Calculated properties

* Ca6Se3O2 (space group C2/m): MACE-MPA-0 (machine-learned potential) (remark: without LO-TO splitting) highest optical phonon frequency at Γ 251 cm^-1
* N5ScY4 (space group I4/m, No. 87): PET-MAD-S 1.6 (machine-learned potential) (remark: without LO-TO splitting) highest optical phonon frequency at Γ 496 cm^-1
* AlInS4Zn (space group I-4, No. 82): HSE06 (remark: without LO-TO splitting) highest optical phonon frequency at Γ 449 cm^-1
* Nb2Ru3Co (space group R-3m), on the lattice of Nb2Fe3Co: PBEsol (remark: without LO-TO splitting) highest optical phonon frequency at Γ 464 cm^-1
* CsNbBr6 (space group R-3m), on the lattice of CsNbCl6: PBEsol (remark: without LO-TO splitting) highest optical phonon frequency at Γ 260 cm^-1
* Al2NiPt (space group P4/mmm, No. 123): r2SCAN (remark: without LO-TO splitting) highest optical phonon frequency at Γ 343 cm^-1
* Ca3N3Ta (space group Cmcm, No. 63): PET-OMat-S (machine-learned potential) (remark: without LO-TO splitting) highest optical phonon frequency at Γ 779 cm^-1
* δ-AuSn (space group P63/mmc), -1% uniaxial strain along [0001]: HSE06 (remark: without LO-TO splitting) highest optical phonon frequency at Γ 162 cm^-1
* RbKMgH4 (space group I4mm), at 5 GPa: PBEsol+D4 (remark: without LO-TO splitting) highest optical phonon frequency at Γ 1393 cm^-1
* AlGa3In2P6 (space group P-4m2, No. 115): PBEsol (remark: without LO-TO splitting) highest optical phonon frequency at Γ 438 cm^-1
* MoRuHg (space group I4mm): HSE12s (remark: without LO-TO splitting) highest optical phonon frequency at Γ 260 cm^-1
* ordered Mg0.25Cd0.5Hg0.25S0.25Se0.75 (space group Pm, No. 6): HSE06 (remark: without LO-TO splitting) highest optical phonon frequency at Γ 310 cm^-1
* SrTiF6 (space group R-3m), -2.25% biaxial strain in the (0001) plane, other dimensions held: PBEsol (remark: without LO-TO splitting) highest optical phonon frequency at Γ 640 cm^-1
* Fe2AlSi (space group P4/mmm), -3.6% biaxial strain in the (100) plane, other dimensions held: HSE06 (remark: without LO-TO splitting) highest optical phonon frequency at Γ 478 cm^-1
* Zr2WNi (space group P4/mmm): PBEsol (remark: without LO-TO splitting) highest optical phonon frequency at Γ 231 cm^-1
* Ce2O2S (space group P-3m1, No. 164): MACE-MPA-0 (machine-learned potential) (remark: without LO-TO splitting) highest optical phonon frequency at Γ 338 cm^-1
* CaH4Mg3N4 (space group P2, No. 3): PBEsol (remark: without LO-TO splitting) highest optical phonon frequency at Γ 3153 cm^-1
* Al2CuTa (space group P4/mmm, No. 123): LDA (remark: without LO-TO splitting) highest optical phonon frequency at Γ 380 cm^-1
* O2SSeSnSr2 (space group Cm, No. 8), (100) plane strained biaxially by +1%: r2SCAN (remark: without LO-TO splitting) highest optical phonon frequency at Γ 598 cm^-1
* ordered In0.5Ga0.5As0.25P0.5Sb0.25 (space group P2, No. 3): r2SCAN (remark: without LO-TO splitting) highest optical phonon frequency at Γ 312 cm^-1
* Cl2F2PbRb2 (space group I4/mmm, No. 139): HSE06 (remark: without LO-TO splitting) highest optical phonon frequency at Γ 189 cm^-1
* Hf4Cr (space group I4/m), on the lattice of Hf4W: MACE-MPA-0 (machine-learned potential) (remark: without LO-TO splitting) highest optical phonon frequency at Γ 147 cm^-1
* Heusler Ru2SiV, under 5 GPa: r2SCAN (remark: not the ground state; without LO-TO splitting) highest optical phonon frequency at Γ 312 cm^-1
* CuGaO6W2 (space group R3, No. 146), +1.6% biaxial strain in (0001), no Poisson relaxation: PBEsol (remark: without LO-TO splitting) highest optical phonon frequency at Γ 601 cm^-1